First-principles data

At the r²SCAN level, chlorine substituting for sulfur (ClS) (next to 1 Mo and 2 W) in a sheet of WMoS2Te2 (1 out of 12) (remark: doubtful) shows a workfunction of 3.3 eV. According to PBEsol, the (001) surface of Ta2Pt (I4/mmm) (12.7 Å film) has a workfunction of 5.1 eV. At the PBEsol level, a (100)-oriented Sr2CaAu2 surface (P4/mbm) (12.1 Å thick) shows a workfunction of 2.7 eV. At the r²SCAN level, a (110) film of Mn2FeGe (about 8 Å thick) (remark: doubtful) shows a workfunction of 4.5 eV. At the HSE06 level, a (110)-oriented RuO2 surface (P4_2/mnm) (6.3 Å thick) shows a workfunction of 6.2 eV. In experiments on RuO2 (P42/mnm), the work function is 4.9 eV. According to HSE06, the (10-10) surface of CoAuCuSn3 (P-3m1) (10.6 Å film) has a workfunction of 4.4 eV. According to AM05, a (110)-oriented AgCu5 surface (Amm2) (5.5 Å thick) has a workfunction of 4.2 eV. At the HSE06 level, a (110)-oriented Pd5Ag3 surface (Fmmm) (4.5 Å thick) shows a workfunction of 4.9 eV. At the PBEsol+D3(BJ) level, the (001) surface of LiUN2 (I41/amd) (13.8 Å film) shows a workfunction of 1.8 eV. According to LDA, a (10-10)-oriented Cs2BiF6 surface (P-3m1) (16.8 Å thick) has a workfunction of 5.4 eV. At the TM level, a (100)-oriented ThCr2Si2-type NpFe2Ge2 surface (4.0 Å thick) shows a workfunction of 4.4 eV. At the r²SCAN level, a (311)-oriented CrIr3 surface (Pm-3m) (6.8 Å thick) shows a workfunction of 4.8 eV.